{"formula": "(10-11)-oriented In2Ti2N surface", "sg": "R-3m, #166", "case": "d_slab = 8.1 Å", "xc": "DFT-PBEsol", "work function [eV]": 3.6}
{"formula": "SrIrZn2", "sg": "P63/mmc", "case": "(10-10) surface, 11.2 Å film", "xc": "DFT-HSE06", "work function [eV]": 3.2}
{"formula": "BaMg2Ge2", "case": "(100) film, about 9 Å thick", "xc": "DFT-r2SCAN", "work function [eV]": 3.1}
{"formula": "(110)-oriented Co2TiSc surface", "sg": "P4/mmm, #123", "case": "d_slab = 8.4 Å", "xc": "DFT-PBEsol", "work function [eV]": 4.0}
{"formula": "(100)-oriented Ni2CoTa surface", "sg": "I-4m2, #119", "case": "d_slab = 9.1 Å", "xc": "DFT-PBEsol", "work function [eV]": 4.6}
{"formula": "CrNbS5", "sg": "P2_1/m, #11", "case": "sheet, layer count 2", "xc": "DFT-r2SCAN", "work function [eV]": 5.2}
{"formula": "(100)-oriented Zn2CuPd6 surface", "sg": "Fmmm, #69", "case": "d_slab = 4.0 Å", "xc": "DFT-r2SCAN", "work function [eV]": 5.0}
{"formula": "(101)-oriented Au3Ca2Sr surface", "sg": "P4/mmm, #123", "case": "d_slab = 3.4 Å", "xc": "DFT-PBEsol", "work function [eV]": 3.0}
{"formula": "Sc4Pt2CuZn", "sg": "R-3m", "case": "(11-20) surface, 4.6 Å film", "xc": "DFT-PBEsol", "work function [eV]": 3.6}
{"formula": "Ta4WRu", "case": "(110) film, about 9 Å thick, with Co for the outermost Ru", "xc": "HSE12s", "work function [eV]": 4.6}
{"formula": "SrTiIr", "sg": "P4/nmm", "case": "(100) surface, 8.6 Å film", "xc": "DFT (LDA)", "work function [eV]": 2.3}
{"formula": "(010)-oriented Pt3S2Se2Te2 surface", "sg": "Cm, #8", "case": "d_slab = 5.8 Å", "xc": "DFT-PBEsol", "remark": "doubtful", "work function [eV]": 5.1}
{"formula": "(100)-oriented Zn4Sr2Ba surface", "sg": "Immm, #71", "case": "d_slab = 4.4 Å", "xc": "DFT-HSE06", "work function [eV]": 2.5}
{"formula": "(001)-oriented Ni4Nb surface", "sg": "Imma, #74", "case": "d_slab = 12.2 Å", "xc": "MGGAC", "work function [eV]": 4.9}
{"formula": "(001)-oriented Au9Mg2 surface", "sg": "C2/m, #12", "case": "d_slab = 12.4 Å", "xc": "WC", "work function [eV]": 4.7}
{"formula": "(10-10)-oriented GaInPt4Y2 surface", "sg": "P-3m1, #164", "case": "d_slab = 7.7 Å", "xc": "DFT-HSE06", "remark": "doubtful", "work function [eV]": 3.8}
{"formula": "(100)-oriented GaAgLa6 surface", "sg": "I4/mmm, #139", "case": "d_slab = 10.6 Å", "xc": "DFT-PBEsol", "work function [eV]": 3.0}
{"formula": "(10-10)-oriented Ni2BaGe surface", "sg": "P6_3/mmc, #194", "case": "d_slab = 7.1 Å", "xc": "DFT-r2SCAN", "work function [eV]": 2.8}
{"formula": "SrRhAuGa2", "sg": "P4/nmm", "case": "(110) surface, 8.7 Å film", "xc": "rev-vdW-DF2", "work function [eV]": 3.9}
{"formula": "Ga2AuBa", "case": "(001) film, slab thickness of about 14 Å, indexed in the ordered cell, Ga atoms nearest the surface replaced with In", "xc": "DFT-HSE06", "work function [eV]": 3.8}
{"formula": "Sc5Pd4Zn", "sg": "P4/mmm", "case": "(110) surface, 9.2 Å film", "xc": "DFT-HSE06", "work function [eV]": 3.6}
{"formula": "SrAgIn2", "sg": "R-3m", "case": "(11-20) surface, 7.0 Å film", "xc": "DFT-PBEsol", "work function [eV]": 3.7}
{"formula": "(10-11)-oriented Sc2Se surface", "sg": "P6_3/mmc, #194", "case": "d_slab = 8.9 Å", "xc": "DFT-PBEsol", "work function [eV]": 3.4}
{"formula": "(010)-oriented In4AuIrSr2 surface", "sg": "Amm2, #38", "case": "d_slab = 11.2 Å", "xc": "DFT-PBEsol", "work function [eV]": 3.6}
{"formula": "(110)-oriented V2Ti2ZrN5 surface", "sg": "I4/mmm, #139", "case": "d_slab = 8.5 Å", "xc": "r2SCAN+rVV10", "work function [eV]": 2.8}
{"formula": "(10-10)-oriented SnNiCuAg surface", "sg": "R-3m, #166", "case": "d_slab = 6.3 Å", "xc": "DFT-r2SCAN", "work function [eV]": 4.5}
{"formula": "NbAu2", "sg": "Cmcm", "case": "(001) surface, 12.0 Å film", "xc": "r2SCAN+SOC", "work function [eV]": 4.9}
{"formula": "(11-20)-oriented PtY2Te surface", "sg": "R-3m, #166", "case": "d_slab = 8.2 Å", "xc": "DFT-PBEsol", "work function [eV]": 3.5}
{"formula": "Ag5Pt", "case": "(10-10) film, ~13 Å thick ({11-20} of the parent hexagonal lattice), outermost Ag replaced by Hg", "xc": "DFT-HSE06", "work function [eV]": 4.1}
{"formula": "In2NiCa", "case": "(001) film, ca. 8 Å thick", "xc": "DFT (LDA)", "work function [eV]": 4.1}
{"formula": "(11-20)-oriented Al3AgNi surface", "sg": "R3m, #160", "case": "d_slab = 7.1 Å", "xc": "DFT-HSE06", "work function [eV]": 4.1}
{"formula": "Pt2Si3", "sg": "P63/mmc", "case": "(10-10) surface, 6.8 Å film", "xc": "DFT-r2SCAN", "work function [eV]": 4.9}